Relaxed structures from a DFT study of interstitial N at the Si core of the basal 90° Shockley partial in SiC (P63mc)

They can include metastable forms and reference structures, such as a clean host or a free molecule. Learned potentials proposed many of the starting structures, and made any amorphous part.

The defect in the dipole's cell (C448NSi448, charge -1), relaxed in r2SCAN:
897
Lattice="19.5527 -20.1928 -1.5565 17.7566 20.1928 1.5522 0 0 12.3107" pbc="T T T"
Si 8.972 -2.387 -0.184
C 8.886 -5.505 -0.063
C 17.59 -17.962 -0.004
Si 19.376 -17.342 -0.003
C 19.461 -15.449 -0.006
Si 15.947 -14.787 -0.006
Si 21.246 -14.826 -0.009
C 15.976 -12.897 -0.008
C 21.285 -12.924 -0.013
Si 14.21 -12.268 -0.009
Si 19.513 -12.29 -0.011
Si 24.853 -12.314 -0.022
C 14.205 -10.395 -0.011
C 19.518 -10.398 -0.012
C 24.862 -10.405 -0.018
Si 12.428 -9.788 -0.013
Si 17.74 -9.766 -0.011
Si 23.078 -9.765 -0.015
Si 28.43 -9.759 -0.021
C 12.409 -7.914 -0.018
C 17.715 -7.874 -0.011
C 23.062 -7.861 -0.014
C 28.435 -7.832 -0.019
Si 8.88 -7.355 -0.035
Si 14.168 -7.282 -0.012
Si 19.484 -7.245 -0.011
Si 24.842 -7.218 -0.017
Si 30.222 -7.188 -0.019
C 14.125 -5.404 -0.009
C 19.428 -5.356 -0.01
C 24.8 -5.323 -0.019
C 30.24 -5.265 -0.021
Si 10.64 -4.887 -0.019
Si 5.405 -4.815 -0.021
Si 15.87 -4.749 -0.007
Si 21.193 -4.714 -0.013
Si 26.585 -4.667 -0.028
Si 32.067 -4.677 -0.012
C 10.65 -3.056 -0.009
C 5.489 -2.929 -0.018
C 15.77 -2.858 0.001
C 21.077 -2.821 -0.015
C 26.484 -2.79 -0.039
C 32.146 -2.782 -0.008
Si 13.986 -2.254 0.003
Si 3.788 -2.241 0.013
Si 19.264 -2.204 -0.006
Si 24.641 -2.154 -0.02
Si 30.351 -2.069 -0.013
C 13.785 -0.366 0.028
C 19.06 -0.319 0
C 24.382 -0.272 0
C 36.016 -0.302 0.006
C 30.748 -0.218 0.008
C 4.057 -0.348 0.075
Si 5.933 0.241 0.124
Si 11.992 0.229 0.071
Si 9.406 0.204 1.202
C 27.081 -0.272 1.343
C 8.069 -3.029 1.363
C 8.97 2.095 1.413
C 20.239 -17.98 1.539
C 22.124 -15.468 1.531
C 16.815 -15.425 1.533
Si 23.922 -14.854 1.522
Si 18.59 -14.807 1.531
C 13.331 -12.869 1.532
C 18.627 -12.911 1.529
C 23.954 -12.943 1.52
Si 16.86 -12.277 1.529
Si 22.178 -12.3 1.525
C 11.549 -10.405 1.527
C 16.86 -10.394 1.528
C 22.187 -10.402 1.526
C 27.537 -10.41 1.517
Si 9.771 -9.807 1.523
Si 15.083 -9.773 1.529
Si 20.405 -9.766 1.528
Si 25.757 -9.759 1.521
C 9.762 -7.942 1.511
C 15.059 -7.89 1.526
C 20.383 -7.868 1.528
C 25.752 -7.841 1.522
Si 11.526 -7.324 1.526
Si 16.82 -7.257 1.529
Si 22.159 -7.235 1.526
Si 27.537 -7.184 1.522
C 6.253 -5.458 1.516
C 11.505 -5.463 1.529
C 16.767 -5.372 1.531
C 22.106 -5.342 1.526
C 27.525 -5.267 1.52
Si 8.026 -4.879 1.457
Si 13.238 -4.787 1.53
Si 18.521 -4.729 1.53
Si 23.881 -4.693 1.523
Si 29.333 -4.597 1.515
C 2.887 -2.873 1.543
C 13.164 -2.895 1.542
C 18.407 -2.837 1.533
C 23.766 -2.799 1.522
C 29.327 -2.66 1.507
Si 6.37 -2.36 1.527
Si 11.394 -2.311 1.526
Si 16.608 -2.218 1.541
Si 21.938 -2.189 1.527
Si 33.103 -2.16 1.535
Si 27.398 -2.11 1.473
C 21.711 -0.306 1.528
C 33.391 -0.274 1.54
Si 19.91 0.32 1.536
Si 35.175 0.338 1.545
Si 25.268 0.391 1.534
Si 29.9 0.477 1.545
C 14.386 2.178 1.55
C 19.738 2.214 1.541
Si 5.185 2.794 1.546
Si 10.755 2.757 1.515
Si 16.159 2.82 1.545
Si 21.489 2.851 1.541
C 5.252 4.695 1.536
C 10.69 4.66 1.53
C 16.071 4.711 1.541
C 21.405 4.738 1.544
C 31.934 4.8 1.549
Si 7.059 5.306 1.508
Si 12.472 5.317 1.538
Si 17.843 5.352 1.542
Si 23.161 5.383 1.548
C 7.079 7.227 1.524
C 12.444 7.228 1.539
C 17.799 7.248 1.542
C 23.123 7.268 1.545
C 28.427 7.328 1.547
Si 10.655 7.857 1.535
Si 16.014 7.87 1.542
Si 21.347 7.878 1.543
Si 26.653 7.913 1.547
C 10.656 9.775 1.538
C 16.005 9.765 1.542
C 21.329 9.758 1.542
C 26.643 9.776 1.538
Si 14.227 10.407 1.542
Si 19.558 10.392 1.542
Si 24.867 10.379 1.539
C 24.863 12.248 1.535
C 14.246 12.313 1.545
C 19.569 12.283 1.544
Si 16.035 12.932 1.546
Si 21.344 12.895 1.542
C 16.089 14.825 1.55
C 21.386 14.777 1.544
C 11.155 -0.421 1.592
C 1.349 -0.319 1.557
C 16.393 -0.332 1.558
Si 3.154 0.3 1.571
Si 14.572 0.284 1.583
C 3.358 2.192 1.554
C 24.999 2.27 1.558
C 30.094 2.352 1.562
Si 26.716 2.932 1.587
Si 31.869 2.915 1.55
C 26.685 4.814 1.569
Si 28.434 5.461 1.552
Si 17.885 15.449 1.551
C 18.001 17.345 1.559
Si 16.249 17.996 1.559
C 6.745 -0.525 1.76
N 28.297 -0.035 2.186
C 8.277 -0.528 2.472
Si 8.806 -2.359 2.906
Si 8.879 -7.341 3.045
C 8.875 -5.48 3.02
Si 10.614 -4.832 3.05
C 24.367 -0.27 3.043
Si 7.944 2.718 2.972
C 7.957 4.641 3.025
C 17.584 -17.961 3.074
Si 19.372 -17.342 3.075
C 19.458 -15.448 3.071
Si 15.961 -14.772 3.074
Si 21.244 -14.825 3.069
C 15.983 -12.888 3.071
C 21.283 -12.924 3.065
Si 14.212 -12.272 3.073
Si 19.512 -12.29 3.068
Si 24.855 -12.315 3.056
C 14.207 -10.399 3.069
C 19.518 -10.398 3.068
C 24.864 -10.405 3.06
Si 12.431 -9.792 3.066
Si 17.74 -9.767 3.068
Si 23.08 -9.763 3.064
Si 28.43 -9.756 3.057
C 12.415 -7.923 3.06
C 17.714 -7.875 3.068
C 23.067 -7.855 3.065
C 28.434 -7.827 3.061
Si 14.17 -7.282 3.064
Si 19.483 -7.245 3.068
Si 24.849 -7.209 3.062
Si 30.221 -7.183 3.061
C 14.128 -5.405 3.064
C 19.426 -5.357 3.069
C 24.812 -5.305 3.063
C 30.236 -5.256 3.062
Si 5.406 -4.821 3.065
Si 15.869 -4.747 3.07
Si 21.192 -4.716 3.066
Si 32.063 -4.67 3.065
Si 26.597 -4.63 3.062
C 5.494 -2.943 3.074
C 10.573 -2.936 3.057
C 15.766 -2.853 3.077
C 21.073 -2.824 3.067
C 32.137 -2.773 3.07
C 26.515 -2.713 3.061
Si 3.783 -2.25 3.083
Si 13.977 -2.248 3.085
Si 19.261 -2.203 3.072
Si 24.644 -2.146 3.058
Si 30.339 -2.044 3.054
C 3.974 -0.352 3.114
C 13.699 -0.365 3.14
C 19.051 -0.319 3.069
C 36.018 -0.301 3.09
C 30.801 -0.189 3.051
Si 5.766 0.238 3.148
Si 0.511 0.32 3.102
Si 17.252 0.309 3.084
Si 22.554 0.34 3.058
Si 32.56 0.379 3.069
C 6.072 2.129 3.069
C 11.665 2.12 3.086
C 17.076 2.202 3.081
C 22.374 2.233 3.078
C 32.722 2.274 3.087
Si 2.491 2.828 3.096
Si 13.456 2.783 3.089
Si 18.834 2.838 3.077
Si 24.111 2.884 3.086
Si 34.493 2.877 3.084
Si 29.303 3.031 3.114
C 13.379 4.682 3.079
C 18.746 4.726 3.079
C 24.048 4.769 3.087
C 29.312 4.878 3.095
Si 9.761 5.28 3.064
Si 15.16 5.335 3.081
Si 20.508 5.365 3.079
Si 25.796 5.43 3.095
Si 31.082 5.451 3.089
C 9.759 7.209 3.072
C 15.122 7.239 3.08
C 20.465 7.256 3.08
C 25.773 7.303 3.086
Si 7.978 7.863 3.066
Si 13.333 7.864 3.08
Si 18.685 7.874 3.08
Si 23.998 7.894 3.082
Si 29.312 7.923 3.085
C 13.329 9.771 3.08
C 18.671 9.762 3.081
C 23.983 9.764 3.078
Si 11.549 10.428 3.077
Si 16.897 10.399 3.081
Si 22.211 10.384 3.08
C 16.915 12.297 3.083
C 22.214 12.266 3.08
C 11.561 12.354 3.079
Si 18.696 12.916 3.083
Si 23.987 12.865 3.073
Si 13.359 12.962 3.082
C 18.75 14.806 3.087
C 13.4 14.86 3.085
Si 20.535 15.425 3.085
Si 15.211 15.472 3.088
C 15.32 17.368 3.094
Si 18.908 17.978 3.098
Si 11.822 0.22 3.187
C 27.555 2.416 3.194
Si 27.956 0.67 3.697
Si 8.34 0.212 4.294
C 8.056 -3.008 4.497
C 8.799 2.081 4.503
C 20.235 -17.979 4.614
C 22.123 -15.467 4.606
C 16.813 -15.43 4.613
Si 23.921 -14.852 4.597
Si 18.589 -14.809 4.612
C 13.324 -12.882 4.611
C 18.626 -12.913 4.608
C 23.954 -12.942 4.596
Si 16.859 -12.279 4.611
Si 22.178 -12.299 4.603
C 11.549 -10.405 4.605
C 16.859 -10.395 4.609
C 22.188 -10.4 4.603
C 27.537 -10.411 4.593
Si 9.771 -9.808 4.598
Si 15.083 -9.772 4.607
Si 20.406 -9.765 4.606
Si 25.758 -9.756 4.598
C 9.762 -7.944 4.583
C 15.058 -7.888 4.605
C 20.385 -7.866 4.606
C 25.755 -7.836 4.601
Si 11.525 -7.322 4.59
Si 16.819 -7.256 4.607
Si 22.162 -7.231 4.604
Si 27.539 -7.177 4.602
C 6.254 -5.465 4.598
C 11.503 -5.457 4.582
C 16.765 -5.371 4.609
C 22.111 -5.337 4.606
C 27.525 -5.248 4.607
Si 8.017 -4.87 4.556
Si 13.244 -4.797 4.604
Si 18.52 -4.728 4.608
Si 23.888 -4.683 4.604
Si 29.325 -4.583 4.599
C 2.889 -2.868 4.623
C 13.179 -2.917 4.613
C 18.405 -2.836 4.611
C 23.78 -2.788 4.606
C 29.316 -2.606 4.604
Si 11.413 -2.364 4.627
Si 6.374 -2.301 4.61
Si 16.609 -2.218 4.616
Si 21.936 -2.181 4.605
Si 33.108 -2.162 4.604
Si 27.365 -2.055 4.63
C 1.365 -0.319 4.65
C 16.405 -0.331 4.622
C 21.681 -0.301 4.587
C 33.369 -0.272 4.62
Si 14.597 0.287 4.64
Si 19.89 0.322 4.604
Si 35.164 0.34 4.625
Si 25.099 0.377 4.613
Si 30.037 0.581 4.573
C 3.372 2.186 4.639
C 14.401 2.18 4.622
C 19.726 2.215 4.615
C 24.964 2.28 4.639
C 30.18 2.435 4.649
Si 10.686 2.685 4.599
Si 5.205 2.78 4.63
Si 16.166 2.823 4.62
Si 21.474 2.856 4.612
Si 31.92 2.96 4.634
C 10.658 4.62 4.609
C 5.259 4.685 4.616
C 16.075 4.713 4.618
C 21.4 4.743 4.617
C 31.957 4.83 4.628
Si 7.066 5.293 4.587
Si 12.455 5.297 4.615
Si 17.845 5.353 4.618
Si 23.151 5.399 4.616
Si 28.429 5.459 4.639
C 7.081 7.22 4.602
C 12.436 7.217 4.616
C 17.801 7.249 4.619
C 23.119 7.279 4.618
C 28.427 7.327 4.628
Si 10.653 7.858 4.612
Si 16.015 7.871 4.618
Si 21.343 7.882 4.619
Si 26.651 7.914 4.624
C 10.655 9.776 4.613
C 16.005 9.766 4.619
C 21.327 9.761 4.619
C 26.642 9.776 4.614
Si 14.227 10.409 4.618
Si 19.556 10.393 4.62
Si 24.866 10.381 4.616
C 14.246 12.316 4.619
C 19.568 12.283 4.622
C 24.864 12.253 4.612
Si 16.035 12.933 4.621
Si 21.343 12.895 4.62
C 16.089 14.826 4.625
C 21.385 14.776 4.622
Si 17.886 15.451 4.627
C 18.001 17.348 4.635
Si 16.249 17.998 4.633
C 6.595 -0.405 4.69
Si 3.182 0.295 4.672
Si 26.666 3.006 4.684
C 26.661 4.858 4.655
C 11.025 -0.534 4.837
C 26.856 -0.231 4.817
C 9.483 -0.555 5.514
Si 8.972 -2.387 5.971
Si 21.246 -14.827 6.147
C 15.972 -12.902 6.147
C 21.285 -12.925 6.143
Si 14.207 -12.273 6.148
Si 19.513 -12.29 6.146
Si 24.853 -12.313 6.134
C 14.204 -10.398 6.145
C 19.519 -10.398 6.145
C 24.863 -10.403 6.137
Si 12.428 -9.787 6.143
Si 17.74 -9.766 6.146
Si 23.081 -9.76 6.141
Si 28.431 -9.76 6.133
C 12.409 -7.913 6.137
C 17.715 -7.874 6.146
C 23.069 -7.852 6.143
C 28.438 -7.834 6.134
Si 8.88 -7.355 6.12
Si 14.168 -7.281 6.144
Si 19.484 -7.244 6.145
Si 24.852 -7.204 6.141
Si 30.228 -7.197 6.129
C 8.886 -5.505 6.093
C 14.125 -5.404 6.147
C 19.427 -5.355 6.146
C 24.82 -5.297 6.144
C 30.252 -5.282 6.123
Si 10.641 -4.887 6.137
Si 5.405 -4.815 6.135
Si 15.87 -4.748 6.149
Si 21.191 -4.712 6.144
Si 32.074 -4.681 6.139
C 10.65 -3.056 6.147
C 5.489 -2.929 6.138
C 21.07 -2.818 6.144
C 32.16 -2.78 6.14
Si 19.258 -2.201 6.15
Si 30.376 -2.094 6.13
C 24.224 -0.268 6.119
C 30.71 -0.211 6.131
Si 22.483 0.342 6.136
C 11.692 2.121 6.142
Si 7.955 2.722 6.091
C 7.961 4.644 6.125
Si 9.762 5.284 6.143
C 9.76 7.211 6.149
Si 7.978 7.863 6.143
C 17.587 -17.964 6.155
Si 19.374 -17.344 6.155
C 19.46 -15.45 6.15
Si 15.942 -14.795 6.151
Si 26.609 -4.622 6.164
C 15.77 -2.856 6.156
C 26.551 -2.694 6.206
Si 13.987 -2.253 6.159
Si 3.788 -2.241 6.168
Si 24.631 -2.125 6.161
C 13.787 -0.365 6.184
C 4.058 -0.348 6.231
C 19.047 -0.315 6.154
C 36.01 -0.301 6.163
Si 11.993 0.229 6.227
Si 0.498 0.321 6.175
Si 17.241 0.309 6.166
Si 32.528 0.374 6.153
C 6.103 2.138 6.185
C 17.071 2.202 6.162
C 22.345 2.24 6.152
C 32.718 2.264 6.172
C 27.514 2.365 6.22
Si 2.487 2.831 6.171
Si 13.469 2.795 6.153
Si 18.831 2.837 6.157
Si 24.065 2.929 6.153
Si 34.493 2.871 6.17
Si 29.276 2.96 6.191
C 13.385 4.689 6.155
C 18.745 4.726 6.158
C 24.029 4.801 6.156
C 29.296 4.834 6.178
Si 15.164 5.338 6.156
Si 20.507 5.366 6.158
Si 31.069 5.431 6.168
Si 25.779 5.457 6.179
C 15.125 7.241 6.157
C 20.465 7.257 6.159
C 25.766 7.321 6.166
Si 13.334 7.863 6.154
Si 18.685 7.875 6.159
Si 23.992 7.901 6.16
Si 29.311 7.925 6.164
C 13.331 9.769 6.154
C 18.671 9.762 6.159
C 23.98 9.769 6.156
Si 11.551 10.424 6.151
Si 16.897 10.399 6.159
Si 22.208 10.387 6.158
C 11.566 12.344 6.15
C 16.915 12.298 6.16
C 22.213 12.267 6.158
Si 18.696 12.917 6.161
Si 23.987 12.862 6.153
Si 13.361 12.96 6.156
C 18.749 14.807 6.164
C 13.404 14.859 6.157
Si 20.535 15.428 6.164
Si 15.213 15.472 6.162
C 15.322 17.369 6.167
Si 18.91 17.979 6.178
Si 5.933 0.241 6.28
Si 27.15 0.543 6.515
Si 9.406 0.204 7.358
C 8.07 -3.029 7.519
Si 8.026 -4.879 7.613
Si 25.069 0.529 7.579
C 8.971 2.095 7.569
C 20.238 -17.982 7.695
C 22.124 -15.469 7.687
C 16.809 -15.433 7.689
Si 23.922 -14.854 7.677
Si 18.585 -14.811 7.687
C 13.327 -12.88 7.687
C 18.624 -12.914 7.684
C 23.954 -12.943 7.675
Si 16.857 -12.282 7.685
Si 22.178 -12.299 7.68
C 11.549 -10.405 7.682
C 16.858 -10.398 7.683
C 22.188 -10.4 7.68
C 27.538 -10.413 7.671
Si 9.771 -9.807 7.68
Si 15.083 -9.774 7.683
Si 20.406 -9.765 7.683
Si 25.758 -9.759 7.676
C 9.762 -7.942 7.667
C 15.059 -7.891 7.681
C 20.385 -7.866 7.683
C 25.757 -7.839 7.678
Si 11.526 -7.324 7.682
Si 16.82 -7.256 7.684
Si 22.161 -7.231 7.682
Si 27.545 -7.191 7.676
C 6.253 -5.458 7.671
C 11.505 -5.463 7.685
C 16.766 -5.371 7.687
C 22.108 -5.338 7.682
C 27.551 -5.277 7.678
Si 13.238 -4.786 7.685
Si 18.52 -4.727 7.686
Si 23.882 -4.684 7.68
Si 29.379 -4.651 7.679
C 2.885 -2.873 7.698
C 13.165 -2.895 7.697
C 18.405 -2.834 7.691
C 23.759 -2.793 7.68
C 29.452 -2.757 7.682
Si 6.37 -2.36 7.683
Si 11.394 -2.311 7.682
Si 16.607 -2.217 7.698
Si 21.928 -2.18 7.684
Si 33.109 -2.167 7.692
Si 27.654 -2.098 7.712
C 11.156 -0.421 7.748
C 1.348 -0.319 7.712
C 16.395 -0.331 7.718
C 21.674 -0.299 7.687
C 33.363 -0.276 7.692
Si 3.153 0.3 7.727
Si 14.574 0.285 7.74
Si 19.889 0.324 7.696
Si 35.161 0.337 7.7
Si 29.954 0.395 7.711
C 3.357 2.191 7.71
C 14.386 2.178 7.706
C 19.725 2.217 7.697
C 30.092 2.291 7.723
C 24.907 2.387 7.702
Si 5.184 2.794 7.701
Si 10.755 2.758 7.67
Si 16.16 2.82 7.702
Si 21.472 2.859 7.696
Si 31.865 2.895 7.713
Si 26.654 3.011 7.741
C 5.252 4.694 7.691
C 10.691 4.66 7.685
C 16.072 4.711 7.698
C 21.398 4.744 7.7
C 31.926 4.784 7.705
C 26.662 4.865 7.718
Si 7.058 5.306 7.663
Si 12.472 5.317 7.693
Si 17.845 5.352 7.698
Si 23.149 5.4 7.705
Si 28.428 5.463 7.711
C 7.078 7.228 7.679
C 12.445 7.228 7.694
C 17.8 7.248 7.698
C 23.118 7.28 7.701
C 28.426 7.33 7.702
Si 10.656 7.857 7.69
Si 16.015 7.87 7.697
Si 21.343 7.882 7.699
Si 26.65 7.92 7.703
C 10.657 9.775 7.691
C 16.005 9.765 7.697
C 21.326 9.762 7.697
C 26.642 9.781 7.693
Si 14.226 10.407 7.695
Si 19.556 10.393 7.698
Si 24.864 10.38 7.695
C 24.862 12.249 7.69
C 14.245 12.314 7.696
C 19.568 12.285 7.699
Si 16.034 12.933 7.699
Si 21.343 12.896 7.697
C 16.088 14.826 7.702
C 21.386 14.778 7.699
Si 17.884 15.45 7.704
C 17.999 17.346 7.712
Si 16.246 17.997 7.71
C 28.188 -0.252 7.78
C 6.746 -0.525 7.915
C 8.277 -0.528 8.627
Si 8.806 -2.359 9.061
Si 7.944 2.718 9.127
C 17.581 -17.964 9.231
Si 19.369 -17.343 9.231
C 19.457 -15.45 9.226
Si 15.949 -14.785 9.228
Si 21.243 -14.826 9.223
C 15.978 -12.897 9.225
C 21.283 -12.924 9.219
Si 14.21 -12.274 9.226
Si 19.511 -12.291 9.222
Si 24.855 -12.316 9.211
C 14.207 -10.4 9.223
C 19.518 -10.399 9.222
C 24.864 -10.406 9.214
Si 12.431 -9.793 9.221
Si 17.739 -9.768 9.222
Si 23.081 -9.763 9.218
Si 28.432 -9.763 9.212
C 12.415 -7.924 9.215
C 17.714 -7.875 9.222
C 23.069 -7.854 9.219
C 28.439 -7.84 9.215
Si 8.879 -7.342 9.201
Si 14.17 -7.283 9.219
Si 19.483 -7.245 9.222
Si 24.852 -7.208 9.216
Si 30.228 -7.201 9.224
C 8.875 -5.48 9.176
C 14.128 -5.405 9.22
C 19.426 -5.356 9.224
C 24.82 -5.302 9.213
C 30.254 -5.287 9.232
Si 5.405 -4.821 9.221
Si 10.614 -4.832 9.205
Si 15.869 -4.746 9.226
Si 21.19 -4.713 9.222
Si 32.079 -4.69 9.228
Si 26.611 -4.634 9.199
C 5.494 -2.943 9.229
C 10.572 -2.936 9.212
C 15.766 -2.853 9.234
C 21.069 -2.82 9.224
C 32.174 -2.798 9.238
C 26.554 -2.713 9.171
Si 3.782 -2.25 9.238
Si 13.977 -2.248 9.241
Si 19.26 -2.202 9.23
Si 24.663 -2.125 9.183
Si 30.4 -2.096 9.235
C 19.058 -0.317 9.24
C 36.011 -0.302 9.243
C 24.354 -0.248 9.155
C 30.781 -0.24 9.247
Si 17.255 0.31 9.247
Si 22.545 0.348 9.204
Si 32.535 0.359 9.248
C 6.072 2.129 9.224
C 11.665 2.12 9.242
C 17.077 2.203 9.24
C 22.355 2.239 9.236
C 32.711 2.255 9.248
Si 13.457 2.783 9.245
Si 18.836 2.838 9.239
Si 34.484 2.867 9.244
C 7.957 4.641 9.181
C 13.38 4.681 9.235
C 18.747 4.726 9.238
C 29.304 4.85 9.242
Si 9.761 5.28 9.219
Si 15.161 5.335 9.237
Si 20.509 5.365 9.241
Si 31.071 5.434 9.244
C 9.76 7.209 9.227
C 15.123 7.239 9.236
C 20.466 7.256 9.239
C 25.768 7.318 9.243
Si 7.978 7.862 9.221
Si 13.334 7.863 9.235
Si 18.686 7.874 9.237
Si 23.993 7.899 9.242
Si 29.312 7.923 9.239
C 13.331 9.769 9.235
C 18.671 9.762 9.237
C 23.98 9.767 9.236
Si 11.551 10.424 9.232
Si 16.897 10.399 9.236
Si 22.209 10.386 9.236
C 11.564 12.347 9.233
C 16.914 12.298 9.238
C 22.213 12.267 9.235
Si 18.695 12.917 9.239
Si 23.987 12.865 9.229
Si 13.361 12.957 9.235
C 18.748 14.807 9.242
C 13.405 14.855 9.237
Si 20.534 15.425 9.241
Si 15.214 15.471 9.242
C 15.323 17.368 9.248
C 3.974 -0.352 9.269
C 13.7 -0.365 9.296
Si 5.766 0.238 9.303
Si 11.822 0.22 9.343
Si 0.507 0.319 9.256
C 27.519 2.403 9.262
Si 2.49 2.828 9.252
Si 24.074 2.925 9.253
Si 29.278 2.983 9.26
C 24.033 4.799 9.253
Si 25.784 5.452 9.255
Si 18.906 17.978 9.253
Si 27.85 0.571 9.418
Si 8.339 0.212 10.449
C 27.538 -10.413 10.749
C 9.763 -7.945 10.739
Si 11.525 -7.322 10.745
Si 27.54 -7.189 10.749
C 11.503 -5.457 10.738
C 27.528 -5.271 10.745
Si 8.017 -4.87 10.712
Si 23.888 -4.683 10.75
C 8.055 -3.008 10.652
C 23.784 -2.781 10.736
C 26.842 -0.259 10.677
Si 25.135 0.382 10.725
C 8.798 2.081 10.658
Si 7.066 5.293 10.742
C 20.236 -17.98 10.768
C 22.123 -15.467 10.761
C 16.811 -15.431 10.767
Si 23.921 -14.852 10.752
Si 18.587 -14.81 10.766
C 13.328 -12.877 10.765
C 18.625 -12.913 10.763
C 23.954 -12.943 10.751
Si 16.858 -12.28 10.764
Si 22.178 -12.3 10.756
C 11.549 -10.407 10.76
C 16.859 -10.396 10.762
C 22.187 -10.402 10.757
Si 9.772 -9.809 10.754
Si 15.083 -9.772 10.761
Si 20.405 -9.766 10.76
Si 25.757 -9.76 10.753
C 15.058 -7.889 10.76
C 20.385 -7.866 10.76
C 25.754 -7.842 10.754
Si 16.819 -7.256 10.761
Si 22.161 -7.232 10.758
C 6.254 -5.465 10.753
C 16.765 -5.372 10.764
C 22.111 -5.337 10.757
Si 13.244 -4.798 10.759
Si 18.52 -4.729 10.764
Si 29.326 -4.594 10.755
C 2.889 -2.868 10.779
C 13.178 -2.917 10.769
C 18.406 -2.837 10.768
C 29.32 -2.619 10.752
Si 11.412 -2.364 10.782
Si 6.374 -2.301 10.765
Si 16.609 -2.219 10.773
Si 21.946 -2.183 10.754
Si 33.115 -2.168 10.775
Si 27.355 -2.079 10.751
C 6.595 -0.405 10.845
C 1.364 -0.319 10.803
C 16.407 -0.332 10.781
C 21.733 -0.299 10.764
C 33.374 -0.281 10.781
Si 3.181 0.295 10.826
Si 14.598 0.286 10.797
Si 19.917 0.322 10.774
Si 35.161 0.336 10.782
Si 29.862 0.528 10.787
C 3.372 2.186 10.793
C 14.402 2.18 10.779
C 19.735 2.214 10.779
C 24.968 2.277 10.769
C 30.134 2.389 10.797
Si 10.686 2.685 10.754
Si 5.205 2.78 10.785
Si 16.167 2.823 10.777
Si 21.485 2.851 10.782
Si 31.884 2.924 10.789
Si 26.671 2.99 10.798
C 10.658 4.62 10.764
C 5.259 4.684 10.771
C 16.076 4.713 10.775
C 21.404 4.74 10.781
C 26.665 4.849 10.786
C 31.942 4.807 10.782
Si 12.455 5.297 10.77
Si 17.846 5.353 10.776
Si 23.156 5.396 10.791
Si 28.431 5.456 10.784
C 7.081 7.219 10.757
C 12.437 7.216 10.771
C 17.801 7.249 10.776
C 23.12 7.277 10.784
C 28.427 7.325 10.778
Si 10.654 7.856 10.767
Si 16.015 7.87 10.774
Si 21.345 7.881 10.779
Si 26.652 7.912 10.782
C 10.658 9.773 10.77
C 16.005 9.765 10.775
C 21.327 9.76 10.775
C 26.642 9.774 10.772
Si 14.227 10.408 10.774
Si 19.557 10.392 10.776
Si 24.867 10.381 10.773
C 14.246 12.314 10.775
C 19.568 12.283 10.777
C 24.864 12.253 10.767
Si 16.035 12.932 10.777
Si 21.343 12.894 10.776
C 16.089 14.826 10.781
C 21.385 14.776 10.777
Si 17.885 15.451 10.783
C 18 17.348 10.791
Si 16.247 17.996 10.791
C 11.024 -0.534 10.992
C 9.482 -0.555 11.669
Si 27.739 0.521 12.099
Si 7.955 2.722 12.246
Si 0.501 0.321 12.33
Si 17.247 0.308 12.322
Si 22.575 0.337 12.315
Si 32.532 0.362 12.321
C 6.103 2.138 12.341
C 11.691 2.121 12.297
C 17.075 2.201 12.319
C 22.382 2.23 12.318
C 32.711 2.259 12.326
C 27.527 2.391 12.32
Si 2.488 2.831 12.326
Si 13.469 2.795 12.308
Si 18.836 2.835 12.316
Si 24.121 2.88 12.324
Si 34.485 2.868 12.323
Si 29.274 2.987 12.324
C 7.961 4.644 12.28
C 13.384 4.688 12.31
C 18.746 4.724 12.315
C 24.051 4.766 12.325
C 29.303 4.855 12.325
Si 9.762 5.283 12.299
Si 15.163 5.338 12.311
Si 20.509 5.363 12.317
Si 25.8 5.425 12.337
Si 31.071 5.438 12.32
C 9.76 7.211 12.305
C 15.124 7.24 12.312
C 20.465 7.254 12.316
C 25.774 7.3 12.324
Si 7.979 7.862 12.299
Si 13.334 7.862 12.309
Si 18.686 7.874 12.315
Si 24 7.893 12.319
Si 29.312 7.922 12.317
C 13.331 9.768 12.311
C 18.671 9.762 12.315
C 23.984 9.763 12.313
Si 11.551 10.421 12.311
Si 16.897 10.399 12.314
Si 22.211 10.384 12.313
C 11.566 12.34 12.316
C 16.914 12.297 12.316
C 22.214 12.265 12.313
Si 18.696 12.917 12.317
Si 23.988 12.862 12.308
Si 13.362 12.955 12.317
C 18.749 14.807 12.32
C 13.408 14.851 12.322
Si 20.535 15.427 12.32
Si 15.215 15.469 12.323
C 15.328 17.365 12.33
Si 18.909 17.978 12.334
